According to r2SCAN molecular dynamics, the recoil ejection of MoH from the surface of molybdenum (110) (clean starting surface, added hydrogen coverage 1.2 nm⁻²) (MoH incl. shared ligands, outward surface-normal recoil of 7.852 eV (one trajectory), 10 Mo-Mo and 2 H-Mo surface bonds, Mo 1.11 Å below the top atom, 0.84 nm² cell, 0 K, fragment: kicked atoms plus attached ligands, detached ones removed) has a force pulling the departing fragment back (at 13.99 fs) of 2.88 eV/Å, a force pulling the departing fragment back (at 27.19 fs) of 2.21 eV/Å, a force pulling the departing fragment back (at 44.79 fs) of 2.35 eV/Å, a force pulling the departing fragment back (at 62.39 fs) of 2.48 eV/Å, a force pulling the departing fragment back (at 82.19 fs) of 1.61 eV/Å and a force pulling the departing fragment back (at 108.59 fs) of 0.82 eV/Å.

At the r2SCAN molecular dynamics level, the recoil ejection of F from the surface of (101) surface of α-cristobalite SiO2 bearing 4.9 single silanols per nm², with 4.9 HF per nm² added (kick along the outward normal to the F atom, which has no covalent bonds to the surface and lies 1.97 Å below the highest atom, 1.63 nm² cell at 0 K, one trajectory after a recoil of 3.608 eV, the departing fragment being the kicked atoms with any ligands that hung on them, less any that have broken away) (remark: may be off, as the trajectory didn't conserve energy well) shows a force pulling the departing fragment back (at 98.86 fs) of 0.88 eV/Å, a force pulling the departing fragment back (at 115.78 fs) of -0.15 eV/Å, a force pulling the departing fragment back (at 133.27 fs) of -1.14 eV/Å, a force pulling the departing fragment back (at 151.78 fs) of -2.58 eV/Å and a force pulling the departing fragment back (at 172.07 fs) of 0.68 eV/Å.